Computed values

compound & symmetry & system & theory & result \\
\hline
Si3C2Ge & P1 & indium dopant on a silicon site (site 1 of 6), 1/12 substitution & r2SCAN & a 3.304 angstrom; lattice constant b 5.964 angstrom; lattice constant c 8.947 angstrom; ⟨dNN⟩ (dopant site, 3-fold coordination) 2.177 angstrom; volume change per atom 3.530 % \\
cobalt monotelluride (CoTe) & P4/nmm & - & HSE06 & average DOS within approximately ±0.2 eV of the Fermi level 0.661 states/eV per atom; avg. Fermi velocity vF 4.509 10⁵ m/s \\